DFT results

crystal	space group	theory	result
K3SbSe3	P213, cubic	strained cells' levels (r²SCAN, without spin-orbit coupling)	hole deformation potential 1.0 eV
LaAg3S3	R-3, rhombohedral	HSE06	calculated band gap 2.3 eV